When β-Si3N4(10-10) with 4.5 NH2 and 4.5 NH per nm², after adsorbing 4.5 HF per nm² (1.32 nm² cell) is calculated with r2SCAN+rVV10 (remark: from a provisional projection), the mean F-Si ICOHP (added F bonded to 1 Si) is -8.51 eV and the mean F-Si bond order ICOBI (added F bonded to 1 Si) is 0.62.